Calculated properties

| Compound | Case | Method | Remark | Shortest bond length Hf-O [Å] | Longest bond length Hf-O [Å] | Bond length Hf-N [Å] | Bond length Hf-O (to the adsorbate) [Å] |
|---|---|---|---|---|---|---|---|
| aminated monoclinic HfO2(001), with 3.8 bridging NH2 and 3.8 bridging OH per nm² | surface Hf atom (bonded to 5 O and N, and to O of the adsorbate; 1.3 Å below the adsorbate-free surface's top heavy atom) beside intact adsorbed RuO4, coverage 0.95 per nm² | r2SCAN+rVV10 | the surface is metastable, as it has a lower form | 2.00 | 2.22 | 2.22 | 2.38 |